Computed values

P at the Σ3 CSL twist boundary on the (110) plane of bcc Mo, solute in place of Mo, solute density per area 1.19 nm⁻² | LAK + Landauer transport (remark: the same calculation in r2SCAN missed its lab check on pure metals' clean boundaries; may not be converged) | change in specific resistance relative to the clean grain boundary: 0.198 fΩ m² | RA: 0.990 fΩ m² | ⟨R⟩, average electron reflection probability: 52.4 % | areal Landauer conductance: 0.5294 ×10¹⁵ S/m²